Compound	Space group	Theory	Remark	Mean Fermi speed [10⁵ m/s]
ordered Mg$_{0.5}$Zn$_{0.5}$Sc	#123	DFT (PBEsol)	doubtful	2.126
FeRuTaSc	#216	DFT-LDA	doubtful	2.816
GaPtBa$_2$	#160	DFT (PBEsol)	doubtful	2.582
PtBa$_2$Si	#38	hybrid DFT (HSE06)	doubtful	3.509
Ni$_2$PtRu	#123	mBEEF	doubtful	3.570
SnPtMg$_2$	#123	WC	-	7.410
LaYNiCu	Amm2	hybrid DFT (HSE06)	doubtful	3.851
GaAuCa$_2$	#123	HISS+SOC	doubtful	6.968
PdSrBa$_2$	#71	DFT (PBEsol)	doubtful	2.771
Y2AuZn	Fm-3m	hybrid DFT (HSE06)	doubtful	6.655
AgZr$_2$Hf	#123	HSE12s	doubtful	2.834
Zr2RuZn	P4/mmm	HISS	doubtful	4.922
Au2SnBi	P-6m2	BLYP	doubtful	7.816
RuWNbTa	#216	hybrid DFT (HSE06)	-	5.891
PdV	#129	BEEF-vdW	doubtful	2.504
AuMgBa$_2$	#123	SCAN+rVV10	doubtful	3.797